{"formula": "rhombohedral C3S", "xc": "r2SCAN", "κph,a (300 K, r2SCAN BTE) [W/mK]": 2.92, "component of the lattice thermal conductivity tensor along b at 300 K (DFT-r2SCAN, BTE) [W/mK]": 2.92, "c-axis lattice thermal conductivity at 300 K from the Boltzmann transport equation with r2SCAN [W/mK]": 2.64, "phonon MFP at 50% of cumulative κL at 300 K from the Boltzmann transport equation with r2SCAN [nm]": 11.7, "Tr(κL)/3 of the isotopically pure material at 300 K (BTE, r2SCAN functional) [W/mK]": 2.83, "four-phonon contribution to the total scattering rate of heat-carrying phonons at 300 K (BTE, r2SCAN) [%]": 10.2}
{"formula": "Tl2AgGa3Al4S12", "sg": "P21, No. 4", "xc": "r2SCAN", "κph,a (300 K, r2SCAN BTE) [W/mK]": 0.40, "component of the lattice thermal conductivity tensor along b at 300 K (DFT-r2SCAN, BTE) [W/mK]": 0.51, "c-axis lattice thermal conductivity at 300 K from the Boltzmann transport equation with r2SCAN [W/mK]": 0.37, "phonon MFP at 50% of cumulative κL at 300 K from the Boltzmann transport equation with r2SCAN [nm]": 1.9, "Tr(κL)/3 of the isotopically pure material at 300 K (BTE, r2SCAN functional) [W/mK]": 0.43, "four-phonon contribution to the total scattering rate of heat-carrying phonons at 300 K (BTE, r2SCAN) [%]": 17.0}
{"formula": "Cs2RbBiTe3", "sg": "Pnma, No. 62", "xc": "r2SCAN+rVV10", "κph,a (300 K, r2SCAN BTE) [W/mK]": 0.28, "component of the lattice thermal conductivity tensor along b at 300 K (DFT-r2SCAN, BTE) [W/mK]": 0.26, "c-axis lattice thermal conductivity at 300 K from the Boltzmann transport equation with r2SCAN [W/mK]": 0.18, "phonon MFP at 50% of cumulative κL at 300 K from the Boltzmann transport equation with r2SCAN [nm]": 6.2, "Tr(κL)/3 of the isotopically pure material at 300 K (BTE, r2SCAN functional) [W/mK]": 0.24, "four-phonon contribution to the total scattering rate of heat-carrying phonons at 300 K (BTE, r2SCAN) [%]": 13.0}
{"formula": "CsRbCdSiSe4", "sg": "I222, No. 23", "xc": "r2SCAN+rVV10", "κph,a (300 K, r2SCAN BTE) [W/mK]": 0.57, "component of the lattice thermal conductivity tensor along b at 300 K (DFT-r2SCAN, BTE) [W/mK]": 0.52, "c-axis lattice thermal conductivity at 300 K from the Boltzmann transport equation with r2SCAN [W/mK]": 1.37, "phonon MFP at 50% of cumulative κL at 300 K from the Boltzmann transport equation with r2SCAN [nm]": 4.7, "Tr(κL)/3 of the isotopically pure material at 300 K (BTE, r2SCAN functional) [W/mK]": 0.85, "four-phonon contribution to the total scattering rate of heat-carrying phonons at 300 K (BTE, r2SCAN) [%]": 20.8}
{"formula": "ordered In0.25Ga0.75S", "sg": "P63/mmc, No. 194", "xc": "r2SCAN+rVV10", "κph,a (300 K, r2SCAN BTE) [W/mK]": 14.69, "component of the lattice thermal conductivity tensor along b at 300 K (DFT-r2SCAN, BTE) [W/mK]": 14.69, "c-axis lattice thermal conductivity at 300 K from the Boltzmann transport equation with r2SCAN [W/mK]": 1.65, "phonon MFP at 50% of cumulative κL at 300 K from the Boltzmann transport equation with r2SCAN [nm]": 152.4, "Tr(κL)/3 of the isotopically pure material at 300 K (BTE, r2SCAN functional) [W/mK]": 10.64, "four-phonon contribution to the total scattering rate of heat-carrying phonons at 300 K (BTE, r2SCAN) [%]": 7.0}
{"formula": "CsIn(TeO3)BrCl", "sg": "P21/c, No. 14", "xc": "r2SCAN", "κph,a (300 K, r2SCAN BTE) [W/mK]": 0.25, "component of the lattice thermal conductivity tensor along b at 300 K (DFT-r2SCAN, BTE) [W/mK]": 0.37, "c-axis lattice thermal conductivity at 300 K from the Boltzmann transport equation with r2SCAN [W/mK]": 0.41, "phonon MFP at 50% of cumulative κL at 300 K from the Boltzmann transport equation with r2SCAN [nm]": 3.5, "Tr(κL)/3 of the isotopically pure material at 300 K (BTE, r2SCAN functional) [W/mK]": 0.33, "four-phonon contribution to the total scattering rate of heat-carrying phonons at 300 K (BTE, r2SCAN) [%]": 23.7}
{"formula": "PaCoGe", "sg": "Pnma, No. 62", "xc": "r2SCAN", "κph,a (300 K, r2SCAN BTE) [W/mK]": 2.37, "component of the lattice thermal conductivity tensor along b at 300 K (DFT-r2SCAN, BTE) [W/mK]": 4.62, "c-axis lattice thermal conductivity at 300 K from the Boltzmann transport equation with r2SCAN [W/mK]": 3.62, "phonon MFP at 50% of cumulative κL at 300 K from the Boltzmann transport equation with r2SCAN [nm]": 49.9, "Tr(κL)/3 of the isotopically pure material at 300 K (BTE, r2SCAN functional) [W/mK]": 3.55, "four-phonon contribution to the total scattering rate of heat-carrying phonons at 300 K (BTE, r2SCAN) [%]": 5.0}
{"formula": "ordered CuIn0.5Al0.5Se1.5S0.5", "sg": "P1, No. 1", "xc": "r2SCAN", "κph,a (300 K, r2SCAN BTE) [W/mK]": 5.08, "component of the lattice thermal conductivity tensor along b at 300 K (DFT-r2SCAN, BTE) [W/mK]": 4.92, "c-axis lattice thermal conductivity at 300 K from the Boltzmann transport equation with r2SCAN [W/mK]": 5.15, "phonon MFP at 50% of cumulative κL at 300 K from the Boltzmann transport equation with r2SCAN [nm]": 185.5, "Tr(κL)/3 of the isotopically pure material at 300 K (BTE, r2SCAN functional) [W/mK]": 4.99, "four-phonon contribution to the total scattering rate of heat-carrying phonons at 300 K (BTE, r2SCAN) [%]": 14.0}
{"formula": "BeGaBO4", "sg": "I212121, No. 24", "xc": "r2SCAN", "κph,a (300 K, r2SCAN BTE) [W/mK]": 29.43, "component of the lattice thermal conductivity tensor along b at 300 K (DFT-r2SCAN, BTE) [W/mK]": 34.46, "c-axis lattice thermal conductivity at 300 K from the Boltzmann transport equation with r2SCAN [W/mK]": 31.90, "phonon MFP at 50% of cumulative κL at 300 K from the Boltzmann transport equation with r2SCAN [nm]": 107.8, "Tr(κL)/3 of the isotopically pure material at 300 K (BTE, r2SCAN functional) [W/mK]": 32.66, "four-phonon contribution to the total scattering rate of heat-carrying phonons at 300 K (BTE, r2SCAN) [%]": 2.2}
{"formula": "CrVO2(OH)2", "sg": "P21/c, No. 14", "xc": "r2SCAN+rVV10", "remark": "without scattering by spins", "κph,a (300 K, r2SCAN BTE) [W/mK]": 28.28, "component of the lattice thermal conductivity tensor along b at 300 K (DFT-r2SCAN, BTE) [W/mK]": 27.17, "c-axis lattice thermal conductivity at 300 K from the Boltzmann transport equation with r2SCAN [W/mK]": 27.84, "Tr(κL)/3 of the isotopically pure material at 300 K (BTE, r2SCAN functional) [W/mK]": 27.71, "highest principal lattice thermal conductivity (LTC) at 300 K from an r2SCAN phonon BTE calculation [W/mK]": 28.44}
{"formula": "Mn2Ru(CN)6 (manganese(II) hexacyanoruthenate(II))", "sg": "P-31m, No. 162", "xc": "r2SCAN", "remark": "without scattering by spins", "κph,a (300 K, r2SCAN BTE) [W/mK]": 2.61, "component of the lattice thermal conductivity tensor along b at 300 K (DFT-r2SCAN, BTE) [W/mK]": 2.61, "c-axis lattice thermal conductivity at 300 K from the Boltzmann transport equation with r2SCAN [W/mK]": 3.14, "Tr(κL)/3 of the isotopically pure material at 300 K (BTE, r2SCAN functional) [W/mK]": 2.79, "highest principal lattice thermal conductivity (LTC) at 300 K from an r2SCAN phonon BTE calculation [W/mK]": 3.14}
{"formula": "monoclinic As2Se3", "sg": "P21/c", "xc": "r2SCAN+rVV10", "κph,a (300 K, r2SCAN BTE) [W/mK]": 1.75, "component of the lattice thermal conductivity tensor along b at 300 K (DFT-r2SCAN, BTE) [W/mK]": 0.69, "c-axis lattice thermal conductivity at 300 K from the Boltzmann transport equation with r2SCAN [W/mK]": 3.19, "phonon MFP at 50% of cumulative κL at 300 K from the Boltzmann transport equation with r2SCAN [nm]": 17.9, "Tr(κL)/3 of the isotopically pure material at 300 K (BTE, r2SCAN functional) [W/mK]": 1.93, "four-phonon contribution to the total scattering rate of heat-carrying phonons at 300 K (BTE, r2SCAN) [%]": 8.6, "lab value": "As2Se3 (amorphous): thermal conductivity = 0.24 W/(m K); As2Se3 (phase not stated): thermal conductivity = 1.4 W/(m K) (polycrystal, 300 K, approximate value)"}
{"formula": "ZnAs2 (zinc diarsenide)", "sg": "P21/c, No. 14", "xc": "r2SCAN", "κph,a (300 K, r2SCAN BTE) [W/mK]": 9.68, "component of the lattice thermal conductivity tensor along b at 300 K (DFT-r2SCAN, BTE) [W/mK]": 9.36, "c-axis lattice thermal conductivity at 300 K from the Boltzmann transport equation with r2SCAN [W/mK]": 12.29, "phonon MFP at 50% of cumulative κL at 300 K from the Boltzmann transport equation with r2SCAN [nm]": 195.1, "Tr(κL)/3 of the isotopically pure material at 300 K (BTE, r2SCAN functional) [W/mK]": 10.53, "four-phonon contribution to the total scattering rate of heat-carrying phonons at 300 K (BTE, r2SCAN) [%]": 6.9}